Simulation summary

Ba₃Ga₃N₅ (space group P1̄, #2) was studied in r2SCAN with spin–orbit coupling, where its spin splitting ΔEVB equals 0.00 meV, its valence-band spin-splitting constant equals 0.00 eV Å, its conduction-band spin splitting equals 0.00 meV and its k-linear conduction-band spin-splitting coefficient equals 0.00 eV Å.
C8H3B2Br4MnO3 (space group P-1) was studied in r2SCAN with spin–orbit coupling, where its spin splitting ΔEVB equals 0.00 meV, its valence-band spin-splitting constant equals 0.00 eV Å, its conduction-band spin splitting equals 0.00 meV and its k-linear conduction-band spin-splitting coefficient equals 0.00 eV Å.